Computed values

[r2SCAN+U] delafossite PdCrO2: average frequency weighted by the Pd partial VDOS = 156 cm^-1, average frequency weighted by the Cr partial VDOS = 325 cm^-1, average frequency weighted by the O partial VDOS = 527 cm^-1
[r²SCAN] BaSr2O3 (space group P-3m1), at 300 K: lattice thermal conductivity = 4.2 W/mK, lattice contribution to thermal conductivity in the isotopically pure limit = 4.2 W/mK, lattice thermal conductivity of a polycrystal with 100 nm grains = 3.0 W/mK, thermal diffusivity due to phonons = 2.1 mm²/s, volumetric specific heat at constant volume = 2.05 MJ/(m³ K), heat-capacity-weighted phonon–phonon linewidth in per cent of frequency = 3.8
[HSE06 + spin-orbit coupling] Ba3ThSe7 (barium thorium selenide) (space group Imm2): undoped electrical conductivity over relaxation time at 900 K = 0.00041 ×10¹⁸ per Ω m s
[r2SCAN+rVV10] NaPb2LaS4 (sodium lead lanthanum sulfide) (space group I4/mmm): average frequency weighted by the Na partial VDOS = 142 cm^-1, average frequency weighted by the Pb partial VDOS = 64 cm^-1, average frequency weighted by the La partial VDOS = 105 cm^-1, average frequency weighted by the S partial VDOS = 180 cm^-1